Simulation summary

With vdW-DF-cx, we obtain for 1T-chromium diselenide a crystal density of 5.99 g/cm^3, a decomposition energy (negative if stable) of 44 meV/atom and a DOS(E_F) of 0.26 per eV per atom.
Calculations on Zr3C2 (space group C2/m) (no spin) with r²SCAN yield a crystal density of 6.30 g/cm^3, an atomisation energy per atom of 7.27 eV per atom and a DOS(E_F) of 0.403 per eV per atom.
With r²SCAN, we obtain for Ta7Al14C18 (space group P1) (no spin) a crystal density of 7.07 g/cm^3, an atomisation energy per atom of 6.52 eV per atom and a DOS(E_F) of 0.138 per eV per atom.
With r²SCAN, we obtain for Co16PtSi15 (space group Fm-3m) a crystal density of 7.59 g/cm^3, a decomposition energy (negative if stable) of 147 meV/atom, an atomisation energy per atom of 5.05 eV per atom and a DOS(E_F) of 0.19 per eV per atom.
With r²SCAN+rVV10, we obtain for In3AsSe6 (space group P-1) a crystal density of 5.44 g/cm^3, a decomposition energy (negative if stable) of 35 meV/atom and an atomisation energy per atom of 3.23 eV per atom.
Calculations on Bi3GeS6 (space group Cmc2_1) with r²SCAN+rVV10 yield a crystal density of 5.92 g/cm^3, a decomposition energy (negative if stable) of 100 meV/atom, an atomisation energy per atom of 3.35 eV per atom and a DOS(E_F) of 0.42 per eV per atom.
With r²SCAN, we obtain for hcp technetium (space group P6_3/mmc) a crystal density of 11.45 g/cm^3, an atomisation energy per atom of 6.26 eV per atom and a DOS(E_F) of 0.898 per eV per atom. Experiment gives it a density of 11.49 g/cm³ (hexagonal) and a cohesive energy of 6.81 eV per atom (enthalpy of formation of monatomic gas at 298 K).
With r²SCAN, we obtain for Gd2O9W2 (space group P2_1/c) a crystal density of 8.51 g/cm^3, a decomposition energy (negative if stable) of 0 meV/atom and an atomisation energy per atom of 6.79 eV per atom.
Calculations on ordered Zr0.9375Ti0.0625O2 (space group P1) (non-spin-polarized) with r²SCAN yield a crystal density of 5.70 g/cm^3 and an atomisation energy per atom of 7.48 eV per atom.
Calculations on CoGeSm (space group Pnma) with r²SCAN yield a crystal density of 8.42 g/cm^3, a decomposition energy (negative if stable) of 59 meV/atom and a DOS(E_F) of 0.66 per eV per atom.
With r²SCAN+rVV10, we obtain for HfSiSe (hafnium silicon selenide) (space group P4/nmm) a crystal density of 8.79 g/cm^3, a decomposition energy (negative if stable) of -63 meV/atom, an atomisation energy per atom of 5.87 eV per atom and a DOS(E_F) of 0.10 per eV per atom. Measurements on it find a density of 8.65 g/cm³ (tetragonal, X-ray density).
Calculations on ordered W0.25Mo0.75 (space group Fm-3m) with LDA yield a crystal density of 12.92 g/cm^3, a decomposition energy (negative if stable) of 2 meV/atom and a DOS(E_F) of 0.60 per eV per atom.
With r²SCAN+rVV10, we obtain for Sb3Sn (space group R-3m) a crystal density of 6.72 g/cm^3, a decomposition energy (negative if stable) of 4 meV/atom, an atomisation energy per atom of 2.97 eV per atom and a DOS(E_F) of 0.28 per eV per atom.
With r²SCAN+rVV10, we obtain for CaCrO6Te (space group P312) a crystal density of 4.71 g/cm^3, a decomposition energy (negative if stable) of 17 meV/atom and an atomisation energy per atom of 4.94 eV per atom.
With r²SCAN, we obtain for Ge4Hf4Ni (space group C2/m) a crystal density of 11.44 g/cm^3, a decomposition energy (negative if stable) of 43 meV/atom, an atomisation energy per atom of 5.75 eV per atom and a DOS(E_F) of 0.48 per eV per atom.
With r²SCAN, we obtain for Sc2Si2O7 (scandium disilicate) (space group P2_1/c) a crystal density of 3.34 g/cm^3, a decomposition energy (negative if stable) of 64 meV/atom and an atomisation energy per atom of 6.77 eV per atom. In experiments on Sc2Si2O7 (thortveitite, C2/m), the density is 3.3 g/cm³.
With r²SCAN+rVV10, we obtain for GeInTe2 (space group R-3m) a crystal density of 6.60 g/cm^3, a decomposition energy (negative if stable) of 91 meV/atom, an atomisation energy per atom of 3.12 eV per atom and a DOS(E_F) of 0.38 per eV per atom.
With r²SCAN, we obtain for AgCu4La (space group Cmmm) a crystal density of 8.34 g/cm^3, a decomposition energy (negative if stable) of 31 meV/atom, an atomisation energy per atom of 3.86 eV per atom and a DOS(E_F) of 0.61 per eV per atom.
Calculations on GdFeSi (space group P4/nmm) with r²SCAN yield a crystal density of 7.23 g/cm^3, a decomposition energy (negative if stable) of 44 meV/atom, an atomisation energy per atom of 4.97 eV per atom and a DOS(E_F) of 0.49 per eV per atom.
Calculations on rucklidgeite (Bi2PbTe4) with r²SCAN+rVV10 yield a crystal density of 7.78 g/cm^3, a decomposition energy (negative if stable) of -2 meV/atom and an atomisation energy per atom of 2.94 eV per atom. Experimentally, it has a density of 7.93 g/cm³ (trigonal, X-ray density).
Calculations on Zr6ON2 (space group Pnnm) with r²SCAN yield a crystal density of 6.81 g/cm^3, an atomisation energy per atom of 6.75 eV per atom and a DOS(E_F) of 0.319 per eV per atom.
Calculations on CdC6O4N10H8 (space group C2/c) with r²SCAN+rVV10 yield a crystal density of 2.23 g/cm^3, a decomposition energy (negative if stable) of 219 meV/atom and an atomisation energy per atom of 4.62 eV per atom.
Calculations on Pt3Se4 (space group R-3m) with vdW-DF-cx yield a crystal density of 10.90 g/cm^3, a decomposition energy (negative if stable) of 11 meV/atom and a DOS(E_F) of 0.33 per eV per atom.
With r²SCAN, we obtain for Y11FeAl20O48 (space group F222) a crystal density of 4.52 g/cm^3, a decomposition energy (negative if stable) of 18 meV/atom and an atomisation energy per atom of 6.71 eV per atom.
With r²SCAN+rVV10, we obtain for ordered Mg0.4Hg0.2Zn0.4Se (space group C2) a crystal density of 5.14 g/cm^3, a decomposition energy (negative if stable) of 26 meV/atom and an atomisation energy per atom of 3.07 eV per atom.
With r²SCAN, we obtain for CdPt6Sc5 (space group Immm) a crystal density of 11.85 g/cm^3, a decomposition energy (negative if stable) of -1 meV/atom, an atomisation energy per atom of 5.80 eV per atom and a DOS(E_F) of 0.47 per eV per atom.
With r²SCAN, we obtain for Pb3(AsO4)2 (lead(II) arsenate) (space group P2_1/c) a crystal density of 7.46 g/cm^3, a decomposition energy (negative if stable) of -62 meV/atom and an atomisation energy per atom of 4.26 eV per atom. In experiments on Pb3(AsO4)2 (P21/c), the density is 7.8 g/cm³.
With r²SCAN, we obtain for BaGdKMo3O12 (space group C2) a crystal density of 4.96 g/cm^3, a decomposition energy (negative if stable) of -3 meV/atom and an atomisation energy per atom of 5.88 eV per atom.
With r²SCAN+rVV10, we obtain for LiSc2Te4Y (space group I4/mmm) a crystal density of 5.50 g/cm^3, a decomposition energy (negative if stable) of 46 meV/atom, an atomisation energy per atom of 4.45 eV per atom and a DOS(E_F) of 0.48 per eV per atom.
Calculations on ordered ScSe0.2S0.8 (space group R-3m) with r²SCAN+rVV10 yield a crystal density of 3.98 g/cm^3, a decomposition energy (negative if stable) of 33 meV/atom, an atomisation energy per atom of 5.70 eV per atom and a DOS(E_F) of 0.57 per eV per atom.
With r²SCAN, we obtain for InS6Sm3 (space group Cmc2_1) a crystal density of 5.06 g/cm^3 and a decomposition energy (negative if stable) of 13 meV/atom.
With r²SCAN+rVV10, we obtain for Sc5CuIn3 (space group P63/mcm) a crystal density of 5.34 g/cm^3, a decomposition energy (negative if stable) of 41 meV/atom, an atomisation energy per atom of 4.13 eV per atom and a DOS(E_F) of 0.77 per eV per atom.